Calculations on Al-doped rutile TiO$_{2}$ with 2 Al replacing Ti and 1 O vacancy per 16 formula units (lowest-energy config. found, (110) film strained to match RuO$_{2}$, s.g. Cm, ideal rutile axes a ≤ b) with r2SCAN+rVV10 (remark: not checked against measurements; the rutile cell can't hold a distortion that may lower it; for one orientation of the dopants; undoped rutile TiO2 comes out much too soft; includes local shifts around the defects) yield an average Ti polar off-centering along a of 0.042 Å, an average polar displacement of Ti along b of 0.042 Å and an average polar shift of Ti in the c direction of 0.103 Å.
Calculations on rutile-phase TiO$_{2}$ containing 1 Al and 1 V in place of Ti atoms per 8 formula units (most stable configuration found, cell and ions fully relaxed, P1 symmetry, ideal rutile axes (a ≤ b)) with GGA-PBEsol (remark: not checked against measurements; undoped rutile TiO2 comes out much too soft; includes local shifts around the defects) yield an average Ti polar off-centering along a of 0.014 Å, an average polar displacement of Ti along b of 0.018 Å and an average polar shift of Ti in the c direction of 0.034 Å.
With GGA-PBEsol, we obtain for BaTiO$_{3}$ with the perovskite structure ((110) layer biaxially strained by 0%, R3m space group, pseudocubic a axis no longer than b) (remark: not checked against measurements) an average Ti polar off-centering along a of 0.103 Å, an average polar displacement of Ti along b of 0.103 Å and an average polar shift of Ti in the c direction of 0.101 Å.
With r2SCAN+rVV10, we obtain for Y-doped rutile TiO$_{2}$ with 2 Y replacing Ti and 1 O vacancy per 8 formula units (lowest-energy ordering sampled, (110) thin film, biaxial misfit strain of 0%, Imm2 structure, undistorted rutile axes labeled so that a ≤ b) (remark: not checked against measurements; for one orientation of the dopants; undoped rutile TiO2 comes out much too soft; includes local shifts around the defects) an average Ti polar off-centering along a of 0.082 Å, an average polar displacement of Ti along b of 0.082 Å, an average polar shift of Ti in the c direction of 0.000 Å and an ionic polarization calculated from formal charges of 10.5 μC/cm².
With DFT-LDA, we obtain for an anatase TiO$_{2}$ supercell of 8 formula units with 2 La and 1 Mo substituting for Ti (space group P1, fully optimized lattice, most stable atomic arrangement found, axes referred to ideal anatase with a ≤ b) (remark: not checked against measurements; the anatase cell is probably only metastable; the anatase cell is partly reconstructed; includes local shifts around the defects) an average Ti polar off-centering along a of 0.001 Å, an average polar displacement of Ti along b of 0.180 Å, an average polar shift of Ti in the c direction of 0.049 Å and an ionic polarization calculated from formal charges of 9.1 μC/cm².
With r2SCAN+rVV10, we obtain for rutile TiO2 with 2 Al for Ti and 1 O vacancy in 16 formula units (one quasi-random cell, stress-free, space group Cm, the ideal rutile cell's axes a ≤ b) (remark: not checked against measurements; undoped rutile TiO2 comes out much too soft; includes local shifts around the defects) an average Ti polar off-centering along a of 0.002 Å, an average polar displacement of Ti along b of 0.002 Å and an average polar shift of Ti in the c direction of 0.014 Å.
Calculations on rutile TiO2 with 2 Sc for Ti and 2 F for O in 8 formula units (lowest arrangement found, stress-free, space group P1, the ideal rutile cell's axes a ≤ b) with DFT-LDA (remark: not checked against measurements; undoped rutile TiO2 comes out much too soft; includes local shifts around the defects) yield an average Ti polar off-centering along a of 0.029 Å, an average polar displacement of Ti along b of 0.017 Å and an average polar shift of Ti in the c direction of 0.100 Å.
Calculations on a TiO$_{2}$/SnO$_{2}$ superlattice (rutile phase, (100) stacking) (stress-free P2 phase, 5/1 cation-plane repeat, a, b, c directions of ideal rutile) with GGA-PBEsol (remark: not checked against measurements; the rutile cell can't hold a distortion that may lower it; functionals disagree on whether it's polar; undoped rutile TiO2 comes out much too soft) yield an average Ti polar off-centering along a of 0.000 Å, an average polar displacement of Ti along b of 0.000 Å and an average polar shift of Ti in the c direction of 0.081 Å.